First-principles data

Crystal; System; Theory; Remark; Result
an O vacancy near the interface of SiO2 on Si0.5Ge0.5(001) strained to Si; 5.7 Å into the amorphous SiO2 from interface 1, total charge 0, reaction: Si-Si + H2 → Si-H + H-Si; r2SCAN+rVV10; "one path at one site in one model; the reactants have a lower arrangement; not checked against measurements"; energy of the initial state with respect to the neutral site plus free H2 0.46 eV
regular hafnium–oxygen bond near the interface of amorphous HfO2 deposited on amorphous SiO2 (model 2); 0.9 Å into the amorphous HfO2 from interface 1, total charge 0, reaction: among the atoms of Hf-O + H2, a step that breaks Hf-O and H-H and forms Hf-O, Hf-H, Hf-O and O-H; RPBE; "one path at one site in one model; may include a change elsewhere in the stack; not checked against measurements"; energy of the initial state with respect to the neutral site plus free H2 1.71 eV
intact Al–O bond close to the SiO2/polar-face Al0.25Ga0.75N interface; 0.1 Å into the amorphous SiO2 from interface 1, the metal face, (0001), of Al0.25Ga0.75N against SiO2, total charge 0, reaction: Al-O + H2 → Al-H + H-O; HSE06; "one path at one site in one model; the reactants have a lower arrangement; not checked against measurements"; energy of the initial state with respect to the neutral site plus free H2 0.20 eV
missing O atom near the interface of Al-doped HfO2/SiO2 on an Si(001) substrate; 2.3 Å into the amorphous SiO2 from interface 2, the first interface of SiO2 with HfO2, total charge 0, reaction: Si-Si + H2 → Si-H + H-Si; r2SCAN; "one path at one site in one model; not checked against measurements"; "energy of the initial state with respect to the neutral site plus free H2 0.09 eV; apparent reaction barrier measured from the isolated neutral site and gaseous H2 1.91 eV; FS energy referenced to the separated reactants, neutral site and gas-phase H2 -0.82 eV"